compound	space group	case	method	ωp,intra [eV]
RbB4N4	P-3m1	-	r2SCAN+rVV10, from the optical spectrum	2.45
ScOs2Ga	Fm-3m	-	r2SCAN, from the optical spectrum	5.94
Li2InAl	F-43m	-	r2SCAN, from the optical spectrum	2.50
SnBi2Sb2	P3m1	wavelength: 633, thickness: 10	r2SCAN+rVV10, from the optical spectrum	3.19
Y7Cu2P3S5	P3m1	-	r2SCAN, from the optical spectrum	3.35
Li8Cu3HgGe4	P-43m	-	r2SCAN+rVV10, from the optical spectrum	5.77
Zr2Se2S	Fddd	-	r2SCAN, from the optical spectrum	3.41
Sc3Se4	Cmmm	-	r2SCAN+rVV10, from the optical spectrum	3.47
SmRhIn	P-62m	-	r2SCAN, from the optical spectrum	3.43
InSnS2	P4/mmm	-	r2SCAN+rVV10, from the optical spectrum	4.12
FeHf4S8	F-43m	wavelength: 555, thickness: 200	r2SCAN+rVV10, from the optical spectrum	1.69
Mg5Ga3	I4/mcm	-	r2SCAN, from the optical spectrum	5.52
Ca3YO4	R-3m	-	r2SCAN, from the optical spectrum	3.32
ScZrN2	P63/mmc	-	r2SCAN+rVV10, from the optical spectrum	2.77
BaPd2Al2	P4/nmm	-	r2SCAN, from the optical spectrum	4.74
CuZnSe2	P3m1	-	r2SCAN, from the optical spectrum	2.71
Na3SnBi2	P4/mmm	-	r2SCAN+rVV10, from the optical spectrum	7.48
SrWO2N	Pmma	-	r2SCAN, from the optical spectrum	4.38
MgZr2N3	C2/c	wavelength: 555, thickness: 200	PBEsol, from the optical spectrum	4.87
Hf27N26	Fm-3m	-	r2SCAN, from the optical spectrum	4.20
K3Mo2O7	I4/mmm	-	r2SCAN+rVV10, from the optical spectrum	2.56
Ba2TaNbO6	Fm-3m	-	r2SCAN, from the optical spectrum	2.99
Sc3As2S	Immm	-	r2SCAN+rVV10, from the optical spectrum	4.30
NiPb2	P42/mnm	-	r2SCAN, from the optical spectrum	5.33